Within MS2, SrLa2SnO6 (R3) (R3 order with 40% unlike pairs) (remark: doubtful: it includes the strain energy of another functional's geometry) is found to have an E − E(R3 order, 71% unlike pairs) of 8.369 meV/atom.
Cr6GaGe (Pm-3, cubic) (+2.4% biaxial strain in the (001) plane) was studied in r2SCAN, where its D(E) averaged from about 0.2 eV below to about 0.2 eV above EF equals 0.765 states/eV per atom, its elastic strain energy equals 19.56 meV/atom and its average in-plane stress (tensile positive) equals 10.60 GPa.